With HSE06, we obtain for LuZnFeO4 (R3m) a calculated Eg (direct) of 3.17 eV, a density of 7.01 g/cm³ and a decomposition energy (negative if stable) of 28 meV atom⁻¹.

With HSE06, we obtain for AgGa2AsSe2 (I-4m2) a calculated Eg (direct) of 0.92 eV and a bandgap calculated with spin–orbit coupling (SOC) of 0.83 eV.

With r2SCAN0, we obtain for tetragonal barium peroxide (I4/mmm) a calculated Eg (direct) of 4.74 eV, a density of 5.73 g/cm³ and a decomposition energy (negative if stable) of -230 meV atom⁻¹. Experiment gives it a density of 5.43 g/cm³ (tetragonal).

Calculations on Ba2Zn(PO4)2 (P-3m1) with HSE06 yield a calculated Eg (direct) of 6.58 eV.

With HSE06, we obtain for BiAl2S4 (P4/nnc) a calculated Eg (direct) of 3.50 eV and a bandgap calculated with spin–orbit coupling (SOC) of 2.37 eV.

With HSE06, we obtain for FeGaTeO6 (P-31c) a calculated Eg (direct) of 3.49 eV.

With HSE06, we obtain for Rb4CdP2 (R-3m) a calculated Eg (direct) of 1.51 eV and a bandgap calculated with spin–orbit coupling (SOC) of 1.33 eV.

With HSE06, we obtain for Gd2W3O12 (C2/c) a calculated Eg (direct) of 5.29 eV.

With HSE06, we obtain for Ba2AuBi (Fm-3m) a calculated Eg (direct) of 1.18 eV and a bandgap calculated with spin–orbit coupling (SOC) of 0.58 eV.

Calculations on pyrochlore gadolinium titanate with r²SCAN yield a calculated Eg (direct) of 3.28 eV. Experiment gives it a band gap of 3.5 eV (cubic pyrochlore).

Calculations on CrO3 (Ama2) with r²SCAN yield a calculated Eg (direct) of 2.45 eV. Experimentally, it has a band gap of 2.0 eV.

Calculations on Bi2Mg4O9 (P-3c1) with HSE06 yield a calculated Eg (direct) of 2.89 eV.

With HSE06, we obtain for 8H-zinc sulphide a calculated Eg (direct) of 3.44 eV. Experimentally, ZnS (P63mc) has a band gap of 3.83 eV (8H).

With HSE06, we obtain for SiSe (Pmma) a calculated Eg (direct) of 0.72 eV.

With r²SCAN, we obtain for Cu3(AsO4)2 (P-1) a calculated Eg (direct) of 1.49 eV.

Calculations on ordered GaSb0.25As0.75 (P-43m) with r2SCAN+rVV10 yield a calculated Eg (direct) of 0.46 eV. As measured, GaSb0.25As0.75 (alloy, F-43m) has a band gap of 1.08 eV (film, 300 K, photoemission).